## Be<sub>4</sub>LiN<sub>3</sub> in P2<sub>1</sub>, no. 4
diffusion Monte Carlo on cohesion (with LDA's fixed nodes) results
DMC atomization energy per atom: 4.83 eV atom⁻¹